Computed values

Formula; Space group; System; Functional; Remark; Result
4H-CSi; -; point defect Zn_Si, 4H crystal, h site of the Si sublattice, uncharged defects, spin 2S = 2, n_def = 1×10²⁰ cm⁻³, mean over all directions; PBEsol (partly with r2SCAN force constants) + T-matrix and Boltzmann transport; "the same calculation in r2SCAN missed its lab check; leaves out scattering by the defect's spin or reorientation; rough, as its electronic state depends on the k-points; sensitive to a small gap between the defect's levels"; "drop in κ_lat at T = 300 K 61 %; additional thermal resistivity at 300 K 3.7 m K/kW"
amorphous In-Ga-Zn oxide (In:Ga:Zn = 3:1:1); -; O atom (bonded to 1 In and 2 Ga at 1.86 to 2.15 Å), defect-free, quenched sample 1; HSE06 on r2SCAN geometries; "such values missed their lab check; a learned potential made the glass"; oxygen-17 quadrupolar coupling C_Q 6.29 MHz
GeSi; F-43m; Ge primary knock-on atom (PKA), single 17.2 eV recoil event, 4 Si nearest neighbours, 144-atom supercell at 0 K, initial velocity ~3° from [100] and 52° from the vector to one of those neighbours, aimed to miss the Si atom 4.2 Å ahead by 1.8 Å; r²SCAN; not checked against measurements; stored energy of the relaxed damage 6.85 eV
Ru(0001) with adsorbed CCHCC; -; -; optB88-vdW//rev-vdW-DF2; the same calculation in rev-vdW-DF2 missed its lab check; reaction energy of formation from gaseous CH4 and gaseous H2 4.96 eV